Calculated properties

Mo3ReS7Te (Cm) (+0.75% biaxial strain in the (100) plane) was studied in PBE+D3(BJ), where its longest Mo–X distance (X = first-shell neighbor) equals 2.433 Å and its strain perpendicular to the (100) plane equals -0.385 %.

orthorhombic WMoIrAg (No. 25) (uniaxial strain ∥ [100]: +1.6%) was studied in LDA, where its longest Mo–X distance (X = first-shell neighbor) equals 2.821 Å and its mean strain normal to the load axis equals -0.411 %.

MoReS3Se (Pmm2) (+0.8% uniaxial strain along [010]) was studied in rev-vdW-DF2, where its longest Mo–X distance (X = first-shell neighbor) equals 2.545 Å and its mean strain normal to the load axis equals -0.071 %.

WMoGe2Si2 (C2/m) (-1.5% biaxial strain in the (010) plane) was studied in PBEsol, where its longest Mo–X distance (X = first-shell neighbor) equals 2.649 Å and its strain perpendicular to the (010) plane equals 0.846 %.

orthorhombic WMoGeSi3 (No. 38) (uniaxial strain ∥ [100]: +2%) was studied in PBE, where its longest Mo–X distance (X = first-shell neighbor) equals 2.682 Å and its mean strain normal to the load axis equals -0.267 %.

orthorhombic WMo5C6 (No. 38) (uniaxial strain ∥ [001]: -1.5%) was studied in PBEsol, where its longest Mo–X distance (X = first-shell neighbor) equals 2.186 Å and its mean strain normal to the load axis equals 0.340 %.

TaMoSe4 (Pmmn) (+1.5% biaxial strain in the (010) plane) was studied in PBE+D3(BJ), where its longest Mo–X distance (X = first-shell neighbor) equals 2.557 Å and its strain perpendicular to the (010) plane equals -0.646 %.

orthorhombic ReMoO6 (No. 25) (uniaxial strain ∥ [010]: -4.5%) was studied in PBEsol, where its longest Mo–X distance (X = first-shell neighbor) equals 2.151 Å and its mean strain normal to the load axis equals 1.196 %.

monoclinic HfMoO5 (No. 6) (uniaxial strain ∥ [100]: -4.5%) was studied in PBE, where its longest Mo–X distance (X = first-shell neighbor) equals 2.076 Å and its mean strain normal to the load axis equals 1.479 %.

orthorhombic HfMoNi (No. 74) was studied in PBEsol, where its longest Mo–X distance (X = first-shell neighbor) equals 2.570 Å.

Within PBE, WMoO6 (Cmm2) (at 9 GPa) is found to have a longest Mo–X distance (X = first-shell neighbor) of 1.788 Å and a volume strain εV of -5.629 %.

orthorhombic TiMoSi4 (No. 38) was studied in PBE, where its longest Mo–X distance (X = first-shell neighbor) equals 2.966 Å.

Within PBEsol, orthorhombic Nb2Mo5 (No. 69) (uniaxial strain ∥ [100]: +2%) is found to have a longest Mo–X distance (X = first-shell neighbor) of 3.226 Å and a mean strain normal to the load axis of -0.519 %.

monoclinic Ta5MoC6 (No. 12) (pressure: 10 GPa) was studied in PBEsol, where its longest Mo–X distance (X = first-shell neighbor) equals 2.193 Å and its volume strain εV equals -2.701 %.

Within PBEsol, orthorhombic Nb3Mo3PtAl (No. 25) is found to have a longest Mo–X distance (X = first-shell neighbor) of 3.104 Å.

Within PBE, orthorhombic AlWMo (No. 44) is found to have a longest Mo–X distance (X = first-shell neighbor) of 2.900 Å.

Within PBEsol, monoclinic TiMo3Ge8 (No. 6) (uniaxial strain ∥ [100]: -2%) is found to have a longest Mo–X distance (X = first-shell neighbor) of 2.890 Å and a mean strain normal to the load axis of 0.536 %.

Within PBEsol, orthorhombic W4Mo3 (No. 42) is found to have a longest Mo–X distance (X = first-shell neighbor) of 2.725 Å.

Within PBEsol, orthorhombic WMoMnB2 (No. 65) (-1.5% biaxial strain parallel to (001)) is found to have a longest Mo–X distance (X = first-shell neighbor) of 2.324 Å and a strain perpendicular to the (001) plane of 1.330 %.

Within PBE+D3(BJ), orthorhombic ordered W0.25Mo0.75S2 (No. 44) (-1.5% biaxial strain parallel to (010)) is found to have a longest Mo–X distance (X = first-shell neighbor) of 2.396 Å and a strain perpendicular to the (010) plane of 0.531 %.

monoclinic ordered MoSe1.25Te0.75 (No. 6) (-1% biaxial strain parallel to (001)) was studied in PBE+D3(BJ), where its longest Mo–X distance (X = first-shell neighbor) equals 2.706 Å and its strain perpendicular to the (001) plane equals 0.480 %.

Within PBEsol, monoclinic WMo7Ir5Pt3 (No. 6) (uniaxial strain ∥ [001]: +1%) is found to have a longest Mo–X distance (X = first-shell neighbor) of 2.823 Å and a mean strain normal to the load axis of -0.256 %.

Within rev-vdW-DF2, monoclinic WMo3S4Te4 (No. 6) (-3% biaxial strain parallel to (001)) is found to have a longest Mo–X distance (X = first-shell neighbor) of 2.725 Å and a strain perpendicular to the (001) plane of 1.510 %.

Within PBE+D3(BJ), monoclinic W2Mo2S5Se3 (No. 6) (uniaxial strain ∥ [100]: +2.4%) is found to have a longest Mo–X distance (X = first-shell neighbor) of 2.551 Å and a mean strain normal to the load axis of -0.415 %.